Simulation summary

## amorphous Ga-Zn oxide (Ga:Zn = 2:1), Ga atom (bonded to 4 O; 3.66 Å from the defect) at an O vacancy (charge 0; the missing O was bonded to 2 Ga and 1 Zn; nearest metals Ga at 1.2 Å, Ga at 1.5 Å, Zn at 2.7 Å, Ga at 3.5 Å and Zn at 3.6 Å)
r2SCAN results
remark: such values missed their lab check; a learned potential made the glass; includes a lasting rearrangement of the glass
NQCC C_Q for Ga-71: -12.6 MHz
quadrupolar asymmetry parameter ηQ: 0.42

## amorphous InGaZnO4 of low density (5.53 g/cm³), Ga atom (bonded to 4 O; 3.72 Å from the defect) at an O vacancy with one H 2.7 Å away (charge -1; as H on metal; the missing O was bonded to 1 Ga and 2 Zn; the metals nearest to the vacant site are Ga at 1.4 Å, Zn at 1.8 Å, Ga at 2.9 Å, Zn at 3.4 Å and Ga at 3.7 Å)
HSE06 on r2SCAN geometries results
remark: such values missed their lab check; a learned potential made the glass; metals trap two of the electrons, and in HSE06 such forms are almost never as stable as charge +1
NQCC C_Q for Ga-71: -14.4 MHz

## amorphous oxide with a metal composition of In:Ga:Zn = 4:1:1, Ga atom (bonded to 4 O; 3.76 Å from the defect) at an O vacancy holding one H (charge -1; as H on metal; the missing O was bonded to 3 In; nearest metals In at 1.4 Å, In at 2.2 Å, In at 2.6 Å, In at 3.6 Å and Ga at 3.8 Å)
HSE06 on r2SCAN geometries results
remark: such values missed their lab check; a learned potential made the glass; metals trap two of the electrons, and in HSE06 such forms are almost never as stable as charge +1; includes a lasting rearrangement of the glass
NQCC C_Q for Ga-71: -10.5 MHz

## amorphous In-Ga-Zn oxide (In:Ga:Zn = 2:1:3), Ga atom (bonded to 4 O at 1.79 to 1.88 Å), defect-free, quenched sample 4
HSE06 on r2SCAN geometries results
remark: such values missed their lab check; a learned potential made the glass
NQCC C_Q for Ga-71: -14.2 MHz

## amorphous In-Ga-Zn oxide (In:Ga:Zn = 1:2:1), Ga atom (bonded to 5 O at 1.85 to 2.05 Å), defect-free, quenched sample 5
HSE06 on r2SCAN geometries results
remark: such values missed their lab check; a learned potential made the glass
NQCC C_Q for Ga-71: -22.3 MHz

## amorphous oxide with a metal composition of In:Ga:Zn = 10:1:1, Ga atom (bonded to 4 O; 3.91 Å from the defect) at an O vacancy (charge +2; the missing O was bonded to 4 In; nearest metals In at 2.2 Å, In at 2.4 Å, In at 2.7 Å, In at 2.8 Å and In at 3.5 Å)
HSE06 on r2SCAN geometries results
remark: such values missed their lab check; a learned potential made the glass
NQCC C_Q for Ga-71: -16.7 MHz

## amorphous InGaO_x (In/Ga = 1/1), Ga atom (bonded to 5 O at 1.85 to 2.06 Å), melt-quench model no. 8, without defects
r2SCAN results
remark: such values missed their lab check; a learned potential made the glass
NQCC C_Q for Ga-71: 10.1 MHz
quadrupolar asymmetry parameter ηQ: 0.80

## amorphous In-Ga-Zn oxide (In:Ga:Zn = 1:3:6), Ga atom (bonded to 4 O at 1.83 to 1.87 Å), defect-free, quenched sample 5
r2SCAN results
remark: such values missed their lab check; a learned potential made the glass
NQCC C_Q for Ga-71: -12.9 MHz
quadrupolar asymmetry parameter ηQ: 0.75

## amorphous Ga-Zn oxide (Ga:Zn = 5:1), Ga atom (with a share of the trapped electrons; neighbours O at 1.90, 1.96 and 1.99 Å; nearest metal Zn at 2.60 Å; 1.54 Å from the defect) at an O vacancy (charge 0; the missing O was bonded to 1 Ga and 2 Zn; nearest metals Ga at 1.5 Å, Zn at 1.6 Å, Zn at 2.5 Å, Ga at 3.2 Å and Ga at 3.5 Å)
r2SCAN results
remark: such values missed their lab check; a learned potential made the glass
NQCC C_Q for Ga-71: -26.5 MHz
quadrupolar asymmetry parameter ηQ: 0.06

## amorphous oxide with a metal composition of In:Ga:Zn = 1:4:1, Ga atom (bonded to 6 O; 2.66 Å from the defect) at interstitial H (charge -1; as a hydroxyl; nearest metals Ga at 2.3 Å, Ga at 2.5 Å, Ga at 2.5 Å, Ga at 2.6 Å and Ga at 2.7 Å)
HSE06 on r2SCAN geometries results
remark: such values missed their lab check; a learned potential made the glass; it may ionize in a larger cell; metals trap two of the electrons, and in HSE06 such forms are almost never as stable as charge +1
NQCC C_Q for Ga-71: 14.6 MHz

## amorphous InGaO_x (In/Ga = 2/1), Ga atom (with a share of the trapped electrons; neighbours O at 1.90, 1.91 and 1.92 Å; nearest metal Ga at 2.55 Å; 1.57 Å from the defect) at an O vacancy (charge 0; the missing O was bonded to 2 In and 2 Ga; nearest metals Ga at 1.6 Å, Ga at 1.7 Å, In at 2.6 Å, In at 2.8 Å and Ga at 3.4 Å)
HSE06 on r2SCAN geometries results
remark: such values missed their lab check; a learned potential made the glass; includes a lasting rearrangement of the glass; the sign means little, as η is near 1
NQCC C_Q for Ga-71: 13.6 MHz
quadrupolar asymmetry parameter ηQ: 1

## amorphous oxide with a metal composition of In:Ga:Zn = 3:2:1, Ga atom (bonded to 5 O at 1.83 to 2.22 Å) (the lower in coupling of 2 such), melt-quench model no. 4, without defects
HSE06 on r2SCAN geometries results
remark: such values missed their lab check; a learned potential made the glass
NQCC C_Q for Ga-71: -24.7 MHz

## amorphous InGaO_x (In/Ga = 1/5), Ga atom (bonded to 5 O at 1.85 to 2.07 Å), melt-quench model no. 8, without defects
r2SCAN results
remark: such values missed their lab check; a learned potential made the glass
NQCC C_Q for Ga-71: -14.4 MHz
quadrupolar asymmetry parameter ηQ: 0.41

## amorphous oxide with a metal composition of In:Ga:Zn = 1:3:2, Ga atom (bonded to 4 O at 1.85 to 1.88 Å), melt-quench model no. 6, without defects
r2SCAN results
remark: such values missed their lab check; a learned potential made the glass
NQCC C_Q for Ga-71: -11.4 MHz
quadrupolar asymmetry parameter ηQ: 0.80

## amorphous In-Ga-Zn oxide (In:Ga:Zn = 3:1:1), Ga atom (bonded to 6 O; 3.08 Å from the defect) at interstitial H (charge -1; as a hydroxyl; nearest metals Ga at 2.5 Å, In at 2.7 Å, Ga at 2.7 Å, In at 2.9 Å and Ga at 3.1 Å)
HSE06 on r2SCAN geometries results
remark: such values missed their lab check; a learned potential made the glass; it may ionize in a larger cell; metals trap two of the electrons, and in HSE06 such forms are almost never as stable as charge +1; includes a lasting rearrangement of the glass
NQCC C_Q for Ga-71: 10.2 MHz

## amorphous In-Ga oxide (In:Ga = 1:2), Ga atom (bonded to 4 O; 3.32 Å from the defect) at interstitial H (charge -1; as H on metal; nearest metals Ga at 1.5 Å, Ga at 2.5 Å, Ga at 3.0 Å, Ga at 3.1 Å and Ga at 3.3 Å)
HSE06 on r2SCAN geometries results
remark: such values missed their lab check; a learned potential made the glass; usually not the lowest form at this charge
NQCC C_Q for Ga-71: 21.5 MHz